DFT results

## orthorhombic Br2O4Pb3Po (Amm2)
r2SCAN+SOC results
r2SCAN gap with the coupling: 1.80 eV

## cubic Ge3O12Sb4 (I-43d)
r2SCAN+SOC results
r2SCAN gap with the coupling: 3.98 eV

## hexagonal barium strontium arsenide (BaSrAs2) (P-62m)
r2SCAN+SOC results
r2SCAN gap with the coupling: 0.51 eV

## monoclinic C13H13NO3 (P21)
r2SCAN+SOC results
r2SCAN gap with the coupling: 3.29 eV